DFT results

Calculations on a pair made of boron substituting for aluminum and zirconium substituting for aluminum (BAl–ZrAl) in wurtzite aluminum nitride (charge -1, spin 1, about Cs symmetry, nucleus: Al with 4 N at 1.83 to 1.92 Å, 3.45 Å from the atom with the most spin, mean of 2 alike) with PBEsol on HSE06 geometries (remark: sensitive to the k-mesh) yield a quadrupole coupling eQVzz/h of ²⁷Al of -5.58 MHz and a net spin on the atom (in its Voronoi cell) of 0.017 electrons.